Hf in place of Al at the 180° domain wall on (21-30) in wurtzite AlN, an IDB* with a kink every 2½ cells, whose step moves those kinks, charge +1, one defect per 82 Å² of wall
functional: PBEsol on r2SCAN+rVV10 geometries
remark: not checked against measurements; uncorrected for its images' field, which can attract the wall
E_b to the domain wall (positive if attractive): 0.046 eV
unsigned energy difference of the defect between the two domains: 0.000 eV

Sr substituting for Pb at the 180° domain wall on (100) in tetragonal PbTiO3, pseudomorphic to SrTiO3, q = 0, defect coordinates (0, 0, 0) referred to the non-polar parent structure, defect coverage of one per 65 Å² of wall
functional: HSE06 on r2SCAN+rVV10 geometries
remark: not checked against measurements
E_b to the domain wall (positive if attractive): 0.134 eV
unsigned energy difference of the defect between the two domains: 0.001 eV